Calculated properties

optB86b-vdW run on BaFeSi₃ [No. 107], neutral v_Fe center, relative to the pure elements, supercell of 25 atoms (remark: doubtful: it includes the strain energy of another functional's geometry) finished: defect formation enthalpy ΔH_f = 0.2 eV